Computed values

monoclinic N4NbO2TaY2 (space group C2, no. 5) by r2SCAN → Hill-averaged shear modulus GH 86.94 GPa, Young's modulus (Voigt–Reuss–Hill average) 228.3 GPa, maximum zone-centre phonon frequency ω_max of the modelled cell 915.3 cm^-1, E_mix (ref. YTaN2O and YNbN2O, both Ima2) 1.574 meV atom⁻¹, Voigt-Reuss-Hill Poisson ratio ν_VRH 0.313, polycrystalline longitudinal sound velocity 6.669 km/s
tetragonal CuLi2Sn2 (space group I41/amd, no. 141), (001)-oriented surface, 9.6 Å film by HSE06 (remark: doubtful: it includes the strain energy of another functional's geometry) → surface energy 1.07 J/m2